Computed values

Within PET-MAD-S 1.6 (machine-learned potential), trigonal Hg<sub>6</sub>S<sub>5</sub>Se (space group P3m1, no. 156) (remark: without LO-TO splitting) is found to have an ω<sub>max</sub>(Γ) of 274 cm-1.
Within DFT (LDA), orthorhombic In<sub>2</sub>B<sub>3</sub>Sb<sub>5</sub> (space group Fmm2, no. 42) (at p = 0.5 GPa) is found to have a density of states N(E) averaged over approximately E<sub>F</sub> ± 0.2 eV of 0.413 states/eV per atom.
Within DFT-PBEsol, La2RuCuSb4 (space group P-4m2) (-1% biaxial strain in the (100) plane) is found to have a net spin moment of 0.0 μ_B/atom.
Within rev-vdW-DF2, monoclinic Ge<sub>2</sub>BiSb<sub>3</sub>Te<sub>8</sub> (space group Pm, no. 6) (+1% (001) biaxial strain) is found to have a mean atomic volume of 32 Å³/atom.
C1 Mo1 N1 Ti3 (space group #44) (-3% [010] uniaxial strain) was studied in DFT-r2SCAN, where its longest N bond length in the first coordination shell equals 2.104 Å and its average lateral strain equals 0.704 %.
tetragonal Sr<sub>2</sub>ScNbO<sub>6</sub> (space group P4/mmm, no. 123) was studied in MACE-MPA-0 (machine-learned potential), where its bulk modulus B<sub>0</sub> equals 147 GPa.
Within DFT (LDA), trigonal Ca<sub>3</sub>P<sub>2</sub> (space group P-3m1, no. 164) (uniaxial [11-20] strain of -1%) is found to have an electron band mass of 0.66 m_e.
Sc2CuZnSi4 (space group P-4m2) was studied in PET-OMAD-S (machine-learned potential), where its wavenumber of the lowest-lying optical phonon at the Brillouin zone centre (negative if imaginary) equals 112.5 cm-1.